crystal & system & method & remark & result \\
\hline
Si dangling bond back-bonded to two N and one O near the Si$_{2}$N$_{2}$O/Si(001) interface & 3.4 Å into the amorphous Si2N2O from interface 2, total charge 0, reaction: Si• + HF → Si-F + H & HISS & one path at one site in one model; the released atom ends up bonded, not free; an end point may not be fully relaxed; the path dips below its start; the reactants have a lower arrangement; not checked against measurements & ΔE$_{IS}$ vs. DB⁰ + HF(g) 0.30 eV \\
a Ge dangling bond (backed by two Si and one Ge) near the interface of SiO2 on relaxed Si0.75Ge0.25(001) & 1.4 Å into the Si0.75Ge0.25 from interface 1, total charge 0, reaction: Ge• + HF → Ge-F + H & r²SCAN & one path at one site in one model; the released atom ends up bonded, not free; not checked against measurements & ΔE$_{IS}$ vs. DB⁰ + HF(g) -0.16 eV; E$_{TS}$ − E(DB⁰) − E(HF, gas) 1.49 eV; energy of the final state with respect to the neutral dangling bond plus free HF 0.38 eV \\
Ge•(Si₂Ge) dangling bond near the relaxed Si$_{0.25}$Ge$_{0.75}$(001)/SiO$_{2}$ boundary & 0.9 Å into the Si0.25Ge0.75 from interface 1, total charge 0, reaction: Ge• + HF → Ge-F + H & HSE06 & one path at one site in one model; the released atom ends up bonded, not free; an end point may not be fully relaxed; not checked against measurements & ΔE$_{IS}$ vs. DB⁰ + HF(g) -0.08 eV; E$_{TS}$ − E(DB⁰) − E(HF, gas) 1.25 eV \\